DD-r²SCANH with spin-orbit coupling run on tetragonal Al4CuGaSe8 (space group P-42m) finished: minimum direct energy gap less the fundamental gap with the dielectric-dependent hybrid DD-r²SCANH = 0.15 eV
DD-r²SCANH with spin-orbit coupling run on tetragonal zinc carbodiimide (ZnCN2) (space group I-4m2) finished: minimum direct energy gap less the fundamental gap with the dielectric-dependent hybrid DD-r²SCANH = 0.62 eV
DD-r²SCANH with spin-orbit coupling run on hexagonal BaLa4O13Si3 (space group P6_3) finished: minimum direct energy gap less the fundamental gap with the dielectric-dependent hybrid DD-r²SCANH = 0.00 eV
DD-r²SCANH with spin-orbit coupling run on rock-salt baria finished: minimum direct energy gap less the fundamental gap with the dielectric-dependent hybrid DD-r²SCANH = 0.00 eV